DFT results

When GaAl2N3 (space group Cm) (Cm order with 44% unlike pairs) is calculated with LAK (remark: doubtful: it includes the strain energy of another functional's geometry), the enthalpy of formation is -1.30 eV per atom. We ran DFT (PBEsol) on ordered Zr0.5Ti0.5N (space group P-6m2) and found that its enthalpy of formation is -1.83 eV per atom. We ran DFT (PBE) on WHfO4 (space group P4/mmm) (remark: doubtful: it includes the strain energy of another functional's geometry) and found that its enthalpy of formation is -2.35 eV per atom. We ran TPSS on Al3B3N5Sb (space group P3m1) (remark: doubtful: it includes the strain energy of another functional's geometry) and found that its enthalpy of formation is -0.11 eV per atom. When β-quartz germanium dioxide is calculated with DFT (PBEsol), the enthalpy of formation is -1.58 eV per atom. Measurements on GeO2 (phase not stated) find a formation enthalpy of -580 kJ/mol (298 K). We ran AM05 on copper antimony ditelluride (space group R3m) (remark: doubtful: it includes the strain energy of another functional's geometry) and found that its enthalpy of formation is 0.13 eV per atom. When PdCo6 (space group P-3m1) is calculated with DFT (PBEsol), the enthalpy of formation is 0.06 eV per atom. When a 2D sheet of TiWTe4 is calculated with MACE-MPA-0 (machine-learned potential), the enthalpy of formation is -0.35 eV per atom. When ordered Hf0.25Ti0.75Si (space group Pmn2_1) (Pmn21 order with 20% unlike pairs) is calculated with DFT (PBE), the enthalpy of formation is -0.78 eV per atom. We ran rVV10 on ordered Sn0.6Ge0.4 (space group R-3m) and found that its enthalpy of formation is 0.20 eV per atom. When TiNbB4 (space group P6/mmm) is calculated with DFT (LDA), the enthalpy of formation is -0.99 eV per atom. When ordered Hf0.5Zr0.5N (space group P3m1) is calculated with PET-MAD-S 1.6 (machine-learned potential), the enthalpy of formation is -1.95 eV per atom. When NbTiS3Se (space group P3m1) is calculated with DFT (LDA) (remark: doubtful: it includes the strain energy of another functional's geometry), the enthalpy of formation is -1.35 eV per atom. When C14 Laves phase Cr2Hf is calculated with PET-OMat-S (machine-learned potential), the enthalpy of formation is -0.10 eV per atom. When Ga3P2As (space group Imm2) is calculated with DFT (LDA) (remark: doubtful: it includes the strain energy of another functional's geometry), the enthalpy of formation is -0.36 eV per atom. When ordered HgS0.8Se0.2 (space group Cm) is calculated with WC, the enthalpy of formation is -0.30 eV per atom.